Computed values

Fe3CoPdNi [Amm2], +1.5% uniaxial strain along [001], other dimensions held by PBEsol -> average nearest-neighbor distance ⟨dNN⟩ 2.497 Å, minimum distance from Pd to its nearest neighbors 2.547 Å, longest Pd bond length in the first coordination shell 2.614 Å
rhombohedral Al2 N1 P1 [R3m], (0001) in-plane biaxial strain of -1.5% by revPBE -> lowest optical phonon frequency at Γ (imaginary shown as negative) 150.5 cm^-1
CdSSe4 [Pmn21], -0.8% uniaxial strain along [100] by LDA -> calculated band gap Eg 0.55 eV
Cu3Au-type Ni3Pt by PBEsol -> DOS within ~0.2 eV of EF 1.604 states/eV per atom, spin polarisation near the Fermi level -65.22 %, polycrystalline shear modulus in the Voigt-Reuss-Hill approximation 104.2 GPa, Hill-averaged Young's modulus 272.7 GPa, second-order elastic constant C11 324.2 GPa, second-order elastic constant C12 194.5 GPa
YAl5N6 [P3m1] by LDA -> calculated minimum direct band gap 2.549 eV
tetragonal ordered W0.75Mo0.25O3 [I4mm], (100) in-plane biaxial strain of +1.5%, no out-of-plane cell relaxation by PBE (remark: doubtful: the gap is so narrow that the bands may be inverted) -> mh* (harmonic average over directions) 1.837 m0
hexagonal O1 Rb1 [P6_3/mmc] by MACE-MPA-0 (machine-learned potential) -> relative energy vs. the P-62m polymorph 46.81 meV per atom
PtP2SnSe6 [C2] by HSE06@PBE -> calculated minimum direct band gap 1.312 eV
Co2GeSi [Pmn21] by PBEsol -> atomic volume 12.0 A^3/atom
MnPd2Cu [Fm-3m] by PBE+D2 -> DOS within ~0.2 eV of EF 0.256 states/eV per atom, spin polarisation near the Fermi level 6.47 %, highest spin magnetic moment among all atomic sites 3.822 Bohr magnetons
Ba2LaRuO6 [R-3], at 10 GPa by PBE -> magnetic moment per atom 0.30 μB/atom
hexagonal Se2 Te2 V1 W1 [P-6m2], FM spin arrangement by LDA -> highest spin magnetic moment among all atomic sites 0.902 Bohr magnetons